DFT results

1. Ti₂VSn in P4/mmm, tetragonal: PET-OMat-S (machine-learned potential) C44 63.56 GPa, Poisson's ratio from the Hill-averaged bulk and shear moduli 0.313, longitudinal sound velocity v_l (polycrystalline) 5.311 km s⁻¹, transverse sound velocity v_t of the polycrystalline aggregate 2.772 km s⁻¹, θ_D from elastic constants 357.9 K
2. CaY2Cu in P4/mmm: PET-OMAD-S (machine-learned potential) C44 23.26 GPa, Poisson's ratio from the Hill-averaged bulk and shear moduli 0.261, longitudinal sound velocity v_l (polycrystalline) 4.012 km s⁻¹, transverse sound velocity v_t of the polycrystalline aggregate 2.280 km s⁻¹, θ_D from elastic constants 250.3 K
3. Mg₄Pt₃ in R3̄m, rhombohedral: PET-OMAD-S (machine-learned potential) C44 35.90 GPa, Poisson's ratio from the Hill-averaged bulk and shear moduli 0.324, longitudinal sound velocity v_l (polycrystalline) 3.988 km s⁻¹, transverse sound velocity v_t of the polycrystalline aggregate 2.033 km s⁻¹, θ_D from elastic constants 262.5 K
4. RaSr₂S₃ in P3̄m1, trigonal: PET-MAD-S 1.6 (machine-learned potential) C44 38.22 GPa, Poisson's ratio from the Hill-averaged bulk and shear moduli 0.258, longitudinal sound velocity v_l (polycrystalline) 4.465 km s⁻¹, transverse sound velocity v_t of the polycrystalline aggregate 2.549 km s⁻¹, θ_D from elastic constants 270.9 K
5. MnNi5 in P-62m: PET-OMat-S (machine-learned potential) C44 62.86 GPa, Poisson's ratio from the Hill-averaged bulk and shear moduli 0.214, longitudinal sound velocity v_l (polycrystalline) 4.907 km s⁻¹, transverse sound velocity v_t of the polycrystalline aggregate 2.960 km s⁻¹, θ_D from elastic constants 436.7 K
6. Sr6Pt2Pd in P-31m: MACE-MPA-0 (machine-learned potential) C44 14.42 GPa, Poisson's ratio from the Hill-averaged bulk and shear moduli 0.301, longitudinal sound velocity v_l (polycrystalline) 2.915 km s⁻¹, transverse sound velocity v_t of the polycrystalline aggregate 1.556 km s⁻¹, θ_D from elastic constants 152.7 K
7. Na₄InRh₃Se₈ in R3̄m, rhombohedral: PET-OMat-S (machine-learned potential) C44 18.16 GPa, highest phonon frequency at q = 0 for the cell used in the calculation 225.4 cm^-1, mixing energy relative to NaRhSe₂ and NaInSe₂ in the R3̄m structure 13.02 meV/atom, Poisson's ratio from the Hill-averaged bulk and shear moduli 0.283, longitudinal sound velocity v_l (polycrystalline) 3.914 km s⁻¹, transverse sound velocity v_t of the polycrystalline aggregate 2.154 km s⁻¹
8. MoPtNi₂ in I4̄m2, tetragonal: SevenNet-0 (machine-learned potential) (remark: doubtful: it relaxed to a cell whose proportions differ from the given one's by over 8%) C44 70.64 GPa, Poisson's ratio from the Hill-averaged bulk and shear moduli 0.409, longitudinal sound velocity v_l (polycrystalline) 4.542 km s⁻¹, transverse sound velocity v_t of the polycrystalline aggregate 1.780 km s⁻¹, θ_D from elastic constants 254.6 K
9. MgBeSi2As4 in I-4: DFT-PBEsol C44 49.41 GPa, Poisson's ratio from the Hill-averaged bulk and shear moduli 0.273, longitudinal sound velocity v_l (polycrystalline) 5.652 km s⁻¹, transverse sound velocity v_t of the polycrystalline aggregate 3.157 km s⁻¹, θ_D from elastic constants 378.5 K
10. Ag₃Ga₂AlS₆ in I4̄, tetragonal: PET-OMat-S+D3(BJ) (machine-learned potential) C44 21.92 GPa, highest phonon frequency at q = 0 for the cell used in the calculation 457.5 cm^-1, Poisson's ratio from the Hill-averaged bulk and shear moduli 0.380, longitudinal sound velocity v_l (polycrystalline) 4.559 km s⁻¹, transverse sound velocity v_t of the polycrystalline aggregate 2.009 km s⁻¹, θ_D from elastic constants 244.4 K
11. chalcopyrite AgInS2 in I-42d: PET-MAD-S 1.6 (machine-learned potential) C44 13.48 GPa, Poisson's ratio from the Hill-averaged bulk and shear moduli 0.410, longitudinal sound velocity v_l (polycrystalline) 3.762 km s⁻¹, transverse sound velocity v_t of the polycrystalline aggregate 1.472 km s⁻¹, θ_D from elastic constants 170.8 K; vs experimental value: Debye temperature = 201 K (chalcopyrite)
12. Mn2Te3 in P63/mcm: MACE-MPA-0 (machine-learned potential) C44 27.33 GPa, Poisson's ratio from the Hill-averaged bulk and shear moduli 0.238, longitudinal sound velocity v_l (polycrystalline) 3.212 km s⁻¹, transverse sound velocity v_t of the polycrystalline aggregate 1.883 km s⁻¹, θ_D from elastic constants 213.3 K
13. CaMgS₂O₈ in P3̄m1, trigonal: DFT-PBEsol C44 39.75 GPa, Poisson's ratio from the Hill-averaged bulk and shear moduli 0.288, longitudinal sound velocity v_l (polycrystalline) 6.773 km s⁻¹, transverse sound velocity v_t of the polycrystalline aggregate 3.694 km s⁻¹, θ_D from elastic constants 531.2 K
14. LaAg₄Al₂ in I4/mmm, tetragonal: MACE-MPA-0 (machine-learned potential) C44 22.47 GPa, Poisson's ratio from the Hill-averaged bulk and shear moduli 0.360, longitudinal sound velocity v_l (polycrystalline) 3.851 km s⁻¹, transverse sound velocity v_t of the polycrystalline aggregate 1.798 km s⁻¹, θ_D from elastic constants 223.3 K
15. BaAu₂Si in I4₁/amd, tetragonal: DFT-PBEsol C44 7.21 GPa, Poisson's ratio from the Hill-averaged bulk and shear moduli 0.383, longitudinal sound velocity v_l (polycrystalline) 3.300 km s⁻¹, transverse sound velocity v_t of the polycrystalline aggregate 1.438 km s⁻¹, θ_D from elastic constants 158.9 K
16. Ni₈Cu in I4/mmm, tetragonal: MEAM (force field) C44 125.4 GPa, Poisson's ratio from the Hill-averaged bulk and shear moduli 0.292, longitudinal sound velocity v_l (polycrystalline) 5.800 km s⁻¹, transverse sound velocity v_t of the polycrystalline aggregate 3.141 km s⁻¹, θ_D from elastic constants 469.0 K
17. BaOsF₆ in R3̄, rhombohedral: SevenNet-l3i5+D3(BJ) (machine-learned potential) C44 15.54 GPa, Poisson's ratio from the Hill-averaged bulk and shear moduli 0.289, longitudinal sound velocity v_l (polycrystalline) 3.372 km s⁻¹, transverse sound velocity v_t of the polycrystalline aggregate 1.837 km s⁻¹, θ_D from elastic constants 250.3 K
18. InSnI₃ in R3̄, rhombohedral: MACE-MPA-0 (machine-learned potential) C44 4.65 GPa, Poisson's ratio from the Hill-averaged bulk and shear moduli 0.376, longitudinal sound velocity v_l (polycrystalline) 1.741 km s⁻¹, transverse sound velocity v_t of the polycrystalline aggregate 0.777 km s⁻¹, θ_D from elastic constants 71.89 K
19. ZrCo₂Ni₄ in I4/mmm, tetragonal: PET-OMat-S (machine-learned potential) C44 61.16 GPa, Poisson's ratio from the Hill-averaged bulk and shear moduli 0.334, longitudinal sound velocity v_l (polycrystalline) 5.580 km s⁻¹, transverse sound velocity v_t of the polycrystalline aggregate 2.788 km s⁻¹, θ_D from elastic constants 403.8 K
20. VAgAl₂ in P4/mmm, tetragonal: PET-OMat-S (machine-learned potential) C44 41.44 GPa, Poisson's ratio from the Hill-averaged bulk and shear moduli 0.347, longitudinal sound velocity v_l (polycrystalline) 5.487 km s⁻¹, transverse sound velocity v_t of the polycrystalline aggregate 2.658 km s⁻¹, θ_D from elastic constants 357.2 K
21. SnHgS₂ in P3̄m1, trigonal: DFT-PBEsol C44 5.37 GPa, Poisson's ratio from the Hill-averaged bulk and shear moduli 0.254
22. Cs₂MgFeH₆ in P3̄m1, trigonal: DFT (LDA) C44 7.74 GPa, highest phonon frequency at q = 0 for the cell used in the calculation 1681 cm^-1, Poisson's ratio from the Hill-averaged bulk and shear moduli 0.269, longitudinal sound velocity v_l (polycrystalline) 3.341 km s⁻¹, transverse sound velocity v_t of the polycrystalline aggregate 1.879 km s⁻¹, θ_D from elastic constants 252.3 K
23. SrBe₂PAs in I4mm, tetragonal: SevenNet-l3i5 (machine-learned potential) C44 16.14 GPa, Poisson's ratio from the Hill-averaged bulk and shear moduli 0.329, longitudinal sound velocity v_l (polycrystalline) 4.770 km s⁻¹, transverse sound velocity v_t of the polycrystalline aggregate 2.406 km s⁻¹, θ_D from elastic constants 307.4 K
24. ScIrCoGa in F4̄3m, cubic: DFT-r2SCAN C44 105.6 GPa, Poisson's ratio from the Hill-averaged bulk and shear moduli 0.285, longitudinal sound velocity v_l (polycrystalline) 5.366 km s⁻¹, transverse sound velocity v_t of the polycrystalline aggregate 2.941 km s⁻¹, θ_D from elastic constants 403.9 K
25. Cs₃InBr₄ in I4/mmm, tetragonal: DFT-HSE06 C44 3.33 GPa, Poisson's ratio from the Hill-averaged bulk and shear moduli 0.304, longitudinal sound velocity v_l (polycrystalline) 2.282 km s⁻¹, transverse sound velocity v_t of the polycrystalline aggregate 1.211 km s⁻¹, θ_D from elastic constants 111.9 K
26. Ag₆Cu in R3̄, rhombohedral: EAM (force field) C44 29.03 GPa, Poisson's ratio from the Hill-averaged bulk and shear moduli 0.364, longitudinal sound velocity v_l (polycrystalline) 3.934 km s⁻¹, transverse sound velocity v_t of the polycrystalline aggregate 1.817 km s⁻¹, θ_D from elastic constants 239.4 K
27. Co₄Ni₅ in I4/mmm, tetragonal: EAM (force field) C44 113.6 GPa, Poisson's ratio from the Hill-averaged bulk and shear moduli 0.317, longitudinal sound velocity v_l (polycrystalline) 5.609 km s⁻¹, transverse sound velocity v_t of the polycrystalline aggregate 2.904 km s⁻¹, θ_D from elastic constants 435.0 K
28. Sc₃RhCo₂ in P4/mmm, tetragonal: MACE-MPA-0 (machine-learned potential) C44 49.97 GPa, Poisson's ratio from the Hill-averaged bulk and shear moduli 0.297, longitudinal sound velocity v_l (polycrystalline) 5.761 km s⁻¹, transverse sound velocity v_t of the polycrystalline aggregate 3.095 km s⁻¹, θ_D from elastic constants 410.0 K
29. Ta4MnSi in P4/mcc: SevenNet-l3i5 (machine-learned potential) C44 53.05 GPa, Poisson's ratio from the Hill-averaged bulk and shear moduli 0.397, longitudinal sound velocity v_l (polycrystalline) 4.285 km s⁻¹, transverse sound velocity v_t of the polycrystalline aggregate 1.774 km s⁻¹, θ_D from elastic constants 236.1 K
30. NaFeH₃ in P6₃/mmc, hexagonal: PET-OMat-S (machine-learned potential) C44 4.54 GPa, Poisson's ratio from the Hill-averaged bulk and shear moduli 0.284
31. Ca₂Pd₃Sb in P6₃/mmc, hexagonal: PET-OMat-S (machine-learned potential) C44 21.85 GPa, Poisson's ratio from the Hill-averaged bulk and shear moduli 0.322, longitudinal sound velocity v_l (polycrystalline) 4.185 km s⁻¹, transverse sound velocity v_t of the polycrystalline aggregate 2.142 km s⁻¹, θ_D from elastic constants 260.5 K
32. CdZn₂Se₂Te in P3m1, trigonal: Stillinger-Weber (force field) C44 23.27 GPa, Poisson's ratio from the Hill-averaged bulk and shear moduli 0.304, longitudinal sound velocity v_l (polycrystalline) 4.229 km s⁻¹, transverse sound velocity v_t of the polycrystalline aggregate 2.243 km s⁻¹, θ_D from elastic constants 251.4 K